SnSi7 (Amm2), uniaxially strained by +0.75% along [001]
functional: GFN1-xTB (tight binding)
strain energy: 0.318 meV per atom
σ_uniaxial (tensile > 0): 0.598 GPa

HgSnZn2Te4 (C2/m)
functional: HSE06 hybrid DFT
theoretical electronic band gap: 0.00 eV

SiSn (P6_3mc), -0.5% biaxial strain parallel to (0001)
functional: DFT-LDA
mean atomic volume: 25.6 Å³ per atom

ScGa2AlN4 (Amm2), uniaxially strained by -0.75% along [100]
functional: DD-RSH-CAM
theoretical minimum vertical band gap: 4.195 eV